DFT results

the reaction H2O* → OH* + H* on Al-terminated θ-CuAl2(001) by harmonic transition-state theory on optB88-vdW//rev-vdW-DF2 (remark: the same calculation in rev-vdW-DF2 missed its lab check on barriers) -> log10 of the rate constant of the forward reaction in s⁻¹ at 200 °C 11.1, log10 of the rate constant of the forward reaction in s⁻¹ at 300 °C 11.3, log10 of the rate constant of the forward reaction in s⁻¹ at 400 °C 11.5, log10 of the reverse rate constant in s⁻¹ at 300 °C, per site at unit coverages 1.1, log10 of the reaction probability per gas-surface collision at 300 °C -0.1
the reaction AlH2(Me-amd)* → AlH(Me-amd)* + H* on Ru(0001), Me-amd: N,N'-dimethylacetamidinate by harmonic transition-state theory on optB88-vdW//rev-vdW-DF2 (remark: the same calculation in rev-vdW-DF2 missed its lab check on barriers) -> log10 of the rate constant of the forward reaction in s⁻¹ at 200 °C 13.0, log10 of the rate constant of the forward reaction in s⁻¹ at 300 °C 13.0, log10 of the rate constant of the forward reaction in s⁻¹ at 400 °C 13.1, log10 of the reverse rate constant in s⁻¹ at 300 °C, per site at unit coverages 12.6, log10 of the reaction probability per gas-surface collision at 300 °C 0.0
reaction Mo(N(CH3)2)4* → Mo(CH3NCH2)(N(CH3)2)3* + H* on Mo(110) by harmonic transition-state theory on RPBE//rev-vdW-DF2 -> log10 of the rate constant of the forward reaction in s⁻¹ at 200 °C 12.0, log10 of the rate constant of the forward reaction in s⁻¹ at 300 °C 12.1, log10 of the rate constant of the forward reaction in s⁻¹ at 400 °C 12.3, log10 of the reverse rate constant in s⁻¹ at 300 °C, per site at unit coverages 0.9, log10 of the reaction probability per gas-surface collision at 300 °C -5.9
reaction H2* + Cl* → HCl* + H* on Rh(111) precovered with 6.0 I per nm², 1.01 nm² surface supercell by harmonic transition-state theory on rev-vdW-DF2 (remark: this method missed its lab check on clean surfaces' barriers; DFT didn't follow the whole path) -> log10 of the forward rate constant in s⁻¹ at 200 °C, per site at unit coverages 1.0, log10 of the forward rate constant in s⁻¹ at 300 °C, per site at unit coverages 3.0, log10 of the forward rate constant in s⁻¹ at 400 °C, per site at unit coverages 4.4, log10 of the reverse rate constant in s⁻¹ at 300 °C, per site at unit coverages 5.2
reaction Al(CH3CH(CH2)CH3)(iPr-amd)* → Al(CH3CH(CH2)CH3)* + iPr-amd* on Al/Ni-terminated NiAl(110), iPr-amd: N,N'-diisopropylacetamidinate by harmonic transition-state theory on RPBE//rev-vdW-DF2 (remark: the saddle has no imaginary mode on a rigid slab; DFT didn't follow the whole path) -> log10 of the rate constant of the forward reaction in s⁻¹ at 200 °C 4.1, log10 of the rate constant of the forward reaction in s⁻¹ at 300 °C 5.7, log10 of the rate constant of the forward reaction in s⁻¹ at 400 °C 6.8, log10 of the reverse rate constant in s⁻¹ at 300 °C, per site at unit coverages 7.5
CH2CHCHC(ads) → CHCHCHC(ads) + H(ads) on the Ir(211) surface by harmonic transition-state theory on r2SCAN+rVV10//rev-vdW-DF2 (remark: the same calculation in rev-vdW-DF2 missed its lab check on barriers) -> log10 of the rate constant of the forward reaction in s⁻¹ at 200 °C 9.6, log10 of the rate constant of the forward reaction in s⁻¹ at 300 °C 10.1, log10 of the rate constant of the forward reaction in s⁻¹ at 400 °C 10.5, log10 of the reverse rate constant in s⁻¹ at 300 °C, per site at unit coverages 5.8
transfer of one chlorine atom from adsorbed MoO2(NH)Cl to the Mo/N-terminated β-Mo2N(001) surface to leave adsorbed MoO2(NH) by harmonic transition-state theory on RPBE//rev-vdW-DF2 (remark: the program warned about an electronic state) -> log10 of the rate constant of the forward reaction in s⁻¹ at 200 °C 11.1, log10 of the rate constant of the forward reaction in s⁻¹ at 300 °C 11.4, log10 of the rate constant of the forward reaction in s⁻¹ at 400 °C 11.7, log10 of the reverse rate constant in s⁻¹ at 300 °C, per site at unit coverages 11.3
the reaction (Cp)* → cyclo[CCHCHCHCH]* + H* on Ni(111) by harmonic transition-state theory on RPBE//rev-vdW-DF2 -> log10 of the rate constant of the forward reaction in s⁻¹ at 200 °C 1.2, log10 of the rate constant of the forward reaction in s⁻¹ at 300 °C 3.4, log10 of the rate constant of the forward reaction in s⁻¹ at 400 °C 4.9, log10 of the reverse rate constant in s⁻¹ at 300 °C, per site at unit coverages 9.0
splitting of adsorbed cyclo[CH(SiCl)CHCHCHCH] into adsorbed Cp and adsorbed SiCl on the Si-terminated (110) facet of Mo3Si by harmonic transition-state theory on optB88-vdW//rev-vdW-DF2 (remark: the same calculation in rev-vdW-DF2 missed its lab check on barriers; the barrier may be far too high, as the path may not begin at the reactant's lowest pose) -> log10 of the rate constant of the forward reaction in s⁻¹ at 200 °C 6.9, log10 of the rate constant of the forward reaction in s⁻¹ at 300 °C 8.2, log10 of the rate constant of the forward reaction in s⁻¹ at 400 °C 9.1, log10 of the reverse rate constant in s⁻¹ at 300 °C, per site at unit coverages 7.4
reaction Al(N(CH3)2)(MeCp)* → Al(MeCp)* + N(CH3)2* on Al/Sc-terminated Al3Sc(111) by harmonic transition-state theory on optB88-vdW//rev-vdW-DF2 (remark: the same calculation in rev-vdW-DF2 missed its lab check on barriers) -> log10 of the rate constant of the forward reaction in s⁻¹ at 200 °C 6.0, log10 of the rate constant of the forward reaction in s⁻¹ at 300 °C 7.3, log10 of the rate constant of the forward reaction in s⁻¹ at 400 °C 8.2, log10 of the reverse rate constant in s⁻¹ at 300 °C, per site at unit coverages 8.9
SiCl2I2(a) → SiCl2I(a) + I(a) on the Si-terminated (10-12) face of TaSi2 by harmonic transition-state theory on RPBE//rev-vdW-DF2 (remark: the reactant is unbound in this method, so this means little) -> log10 of the rate constant of the forward reaction in s⁻¹ at 200 °C 10.0, log10 of the rate constant of the forward reaction in s⁻¹ at 300 °C 10.5, log10 of the rate constant of the forward reaction in s⁻¹ at 400 °C 10.8
reaction cyclo[CH2CH2CH2CHCHCH]* → chd* + H* on Si-terminated C49-TiSi2(021) (axes a < c < b), chd: 1,3-cyclohexadiene by harmonic transition-state theory on RPBE//rev-vdW-DF2 (remark: the surface itself rearranges) -> log10 of the rate constant of the forward reaction in s⁻¹ at 200 °C 5.8, log10 of the rate constant of the forward reaction in s⁻¹ at 300 °C 7.3, log10 of the rate constant of the forward reaction in s⁻¹ at 400 °C 8.4